We ran r²SCAN on sulfur impurity at the (10$\bar{1}$3)[1$\bar{2}$10] symmetric tilt boundary in hexagonal close-packed ruthenium (substituted for the most compressed Ru atom, one solute atom per 0.67 nm² of grain boundary) (remark: this method missed its lab check) and found that its segregation energy from a substitutional site in bulk Ru (negative if bound) is -0.59 eV.

We ran r²SCAN on S at the Ru/Ti coincidence interface (Ru(0001) ∥ Ti(0001)) (one solute atom per 1.01 nm², with Ti strained 2.2% and 2.2% to fit a 16:13 surface-cell match at 13.9° rotation) (remark: not checked against measurements; an idealized interface, with no sites tried inside the Ti) and found that its segregation energy from a substitutional site in bulk Ru (negative if bound) (most stable site) is -2.90 eV.

When Mn-segregated Ru(0001)/TiN(001) coincidence interface (1.01 nm² of interface per solute atom, surface cell ratio 16:11, relative rotation 4.3°, residual TiN strain 3.1% / -0.2%) is calculated with r²SCAN (remark: not checked against measurements; an idealized interface, with no sites tried inside the TiN), the segregation energy from a substitutional site in bulk Ru (negative if bound) (most stable site) is -0.51 eV.